{"formula": "monoclinic AlNbO4", "case": "under +1.8% shear between [001] and [010]", "xc": "MACE-MPA-0 (machine-learned potential)", "energy relative to the unstrained cell [meV/atom]": 0.884, "shear stress [GPa]": 1.274}